Calculated properties

Formula & Space group & Method & Formation enthalpy [eV/atom] \\
\hline
Ag2MgGeSe4 & I-4 & r2SCAN+rVV10 & -0.5 \\